Formula  Symmetry  Theory  Compression modulus [GPa]
titanium oxide (Ti<sub>3</sub>O<sub>2</sub>)  R-3c, rhombohedral  DFT (r2SCAN)  216